DFT results

When Zr2Fe2Al [Immm, No. 71] (+1.5% uniaxial deformation along [100]) is calculated with r2SCAN meta-GGA (remark: without LO-TO splitting), the highest zone-center phonon frequency is 329 cm⁻¹.
We ran PET-OMat-S (machine-learned potential) on Cd2GaAl2 [P2/m, No. 10] (remark: without LO-TO splitting) and found that its highest zone-center phonon frequency is 223 cm⁻¹.
When Ag3Cu [P4/mmm, No. 123] is calculated with PET-OMAD-S (machine-learned potential) (remark: without LO-TO splitting), the highest zone-center phonon frequency is 202 cm⁻¹.
When ordered Sr0.5Ca0.5Ag2S2 [C2/m, No. 12] is calculated with DFT (PBEsol) (remark: without LO-TO splitting), the highest zone-center phonon frequency is 273 cm⁻¹.
We ran DFT (PBEsol) on CaCdSe2 [R-3m, No. 166] (remark: without LO-TO splitting) and found that its highest zone-center phonon frequency is 202 cm⁻¹.
When IrCu3 [P63/mmc] is calculated with MACE-MPA-0 (machine-learned potential) (remark: without LO-TO splitting), the highest zone-center phonon frequency is 224 cm⁻¹.
We ran DFT (PBEsol) on MgPd2Sn [Fm-3m, No. 225] (remark: without LO-TO splitting) and found that its highest zone-center phonon frequency is 249 cm⁻¹.
When Ti2Sn3S7Se3 [P3m1, No. 156] (-0.75% uniaxial deformation along [11-20]) is calculated with PET-OMAD-S+D3(BJ) (machine-learned potential) (remark: doubtful; without LO-TO splitting), the highest zone-center phonon frequency is 370 cm⁻¹.